Calculated properties

| crystal | symmetry | theory | lowest direct quasiparticle bandgap at the evGW₀ level [eV] |
|---|---|---|---|
| TaNbO2N2 | P21 | evGW0 from r²SCAN | 2.97 |